{"compound": "WMoTeS2Se", "system": "sheet", "method": "r2SCAN", "mean nearest-neighbour distance [angstrom]": 2.483, "thickness excluding van der Waals radii [angstrom]": 3.432, "unit-cell parameter a [angstrom]": 3.305, "lattice constant b [angstrom]": 5.718, "mean separation ⟨d⟩ between sulfur and its 3 closest neighbors [angstrom]": 2.424, "mean separation ⟨d⟩ between tellurium and its 3 closest neighbors [angstrom]": 2.708}
{"compound": "MgZnS2", "space_group": "P3m1", "system": "(11-20) surface, 9.7 Å film", "method": "HSE06", "CBM depth below vacuum [eV]": 2.90}
{"compound": "PtCu5Zn6", "space_group": "Immm", "system": "neutral copper-on-zinc antisite defect (Cu_{Zn}) (next to 7 Cu, 1 Pt and 4 Zn), 36 atoms per supercell, pure elements as reference", "method": "PET-OMAD-S (machine-learned potential)", "formation enthalpy [eV]": 0.19}
{"compound": "TiMn2Ga3", "space_group": "Cmmm", "method": "PBEsol", "longitudinal acoustic velocity (polycrystalline average) [km s⁻¹]": 5.290, "polycrystalline transverse sound velocity [km s⁻¹]": 2.950, "Debye temperature from elastic constants [K]": 408.9}